formation of CH3COOH and Si(OH)2(AsH2)(SiH3) from CH3C(O)OOH and SiH(OH)(AsH2)(SiH3) in aqueous solution, in pure water, 1 M undissociated molecules, continuum solvation only by LC-ωPBE-D3(BJ)/SMD//B3LYP-D4 (remark: checked against only a few measurements) => Gibbs free energy change for the reaction at 25 °C -441.0 kJ/mol
V_O + 2 H near the a-Al2O3/a-InGaZn4O7 interface, 5.2 Å into the a-Al2O3 from interface 1 by HSE06 hybrid DFT (remark: one site in one model) => total spin moment in charge state 0 0.00 Bohr magnetons
C6* chain scission to CCCCC* and C* over Al-terminated Al3Ta(110), chain-C6: a chain of bare carbon atoms by optB88-vdW//rev-vdW-DF2 (remark: the same calculation in rev-vdW-DF2 missed its lab check) => forward barrier E_a,fwd, referenced to the adsorbed reactant 1.23 eV
gaseous TeH(CF3)⁺, doublet, cation of: hydrido(trifluoromethyl)tellurium by ωB97X-D3(BJ) => net Hirshfeld charge on the Te atom 0.75 e, net Hirshfeld charge on the H atom 0.09 e, Hirshfeld charge q(CF₃) 0.16 e, Hirshfeld atomic spin population of tellurium 0.96, Hirshfeld atomic spin population of hydrogen 0.01, Hirshfeld spin on the CF3 fragment 0.03
ligand substitution in aqueous medium ([WO2(OH)2(H2O)2] + C2H4O3 ⇄ [WO(C2H2O3)(OH)2(H2O)] + 2 H2O), ligand, in any protonation state: glycolate by r2SCAN-D4/SMD//B3LYP-D4 with 12 explicit outer waters (remark: not checked against measurements, and ωB97M-V/SMD's mean absolute error on binding constants is 1.8 log units) => log_10 K (25 °C) 7.2
decomposition of adsorbed CH3C to adsorbed CH3 and adsorbed atomic carbon on Al/Co-terminated CoAl(110) by RPBE//rev-vdW-DF2 => forward barrier E_a,fwd, referenced to the adsorbed reactant 1.86 eV
Hf0.5Zr0.5O2/SiO2 on Si(001), Hf atom (bonded to 6 O at 1.99 to 2.23 Å; at the SiO2/Hf0.5Zr0.5O2 interface nearest the channel's lower face) in a stack by PBEsol ΔSCF on HSE06 geometries (remark: atoms' shifts narrowly missed their lab check; one small model of the interface; a final state kept from drawing electrons into an empty level; the frozen core made Hf's shifts 21% too large in test molecules) => ΔBE(Hf 4f) vs. the amorphous Hf0.5Zr0.5O2 interior mean 0.04 eV, ΔE_B(Hf 4f, initial state) relative to the amorphous Hf0.5Zr0.5O2 interior mean -0.21 eV, electronic relaxation contribution to the Hf 4f BE shift from the average over interior hafnium atoms of the amorphous Hf0.5Zr0.5O2 0.25 eV
CoSi2(111) (bare, Si-Co-Si termination), Si atom (in Cl2Si; bonded to 2 Cl, and to Co of the surface) of reacted SiCl4 (split into Cl2Si (on Co) and 2 × Cl (on Co and Si)), adsorbate coverage of 0.91 per nm² by r2SCAN+rVV10 (remark: other products may be lower) => Si–Cl bond length 2.05 angstrom, Si–Co bond length to the surface 2.12 angstrom, perpendicular height above the outermost heavy atom of the adsorbate-free substrate 1.7 angstrom
InGaZnO4 in the amorphous phase, O atom (bonded to 1 In, 1 Ga and 2 Zn; 3.78 Å from the defect) at an O vacancy (charge +2; the missing O was bonded to 1 In, 1 Ga and 2 Zn; nearest metals Ga at 2.0 Å, Zn at 2.1 Å, Zn at 2.2 Å, In at 2.4 Å and Ga at 3.5 Å) by r2SCAN meta-GGA (remark: not checked against measurements; a learned potential made the glass; without the cell's charged background, about 0.2 eV higher per unit of positive charge; with the core hole its sign may differ) => initial-state O 1s core-level binding energy shift relative to the O average in the defect-free film 0.13 eV, O 1s binding energy shift in the initial-state approximation, relative to the same atom without the defect 0.18 eV
rhombohedral Al2O3 (#167), cleavage fracture on (0001) planes, corundum structure, cleaved between layers 0.48 Å apart, both surfaces Al-terminated by PBEsol on rescaled r2SCAN geometries (remark: not checked against measurements) => relaxed work of separation W_sep in the 1×1 surface cell (both surfaces combined) 3.58 J m-2, rigid W_sep (both faces together, unrelaxed) 7.54 J m-2, peak cohesive stress in unrelaxed cleavage, approximated by the stress at r2SCAN's peak-stress opening 51.2 GPa
adsorbed BH2Cl on Co(0001) by rev-vdW-DF2 => nearest-neighbour B_ads–Co_surf distance 2.04 angstrom, nearest-neighbour H_ads–Co_surf distance 1.71 angstrom, nearest-neighbour Cl_ads–Co_surf distance 2.40 angstrom, length of the B–H bond in the adsorbed state 1.29 angstrom, length of the B–Cl bond in the adsorbed state 1.86 angstrom
(10-14)-oriented NiCl2 surface, reaction Ni(CH3COO)* + Cl* → Ni vacancy + NiCl(CH3COO)(g) at a top Ni atom (originally bonded to 5 Cl), 1.44 nm² slab cell by r2SCAN+rVV10 (remark: not checked against measurements) => energy change on desorption of the etch product 3.31 eV